Computed values

At the AM05 level, Ca1 La1 Rh2 Sn4 (space group P1̄, no. 2) (remark: doubtful: it includes the strain energy of another functional's geometry) shows an enthalpy of mixing ΔH_mix from the Cmcm end members CaRhSn₂ and LaRhSn₂ of 0.871 meV per atom.